HSE06 gives nickel replacing copper in La$_{3}$Cu$_{2}$Al$_{3}$ (P2$_{1}$/m) (on 1 of 8 sublattice sites) a D(E) averaged from about 0.4 eV below to about 0.4 eV above E$_{F}$ of 0.587 states/eV per atom.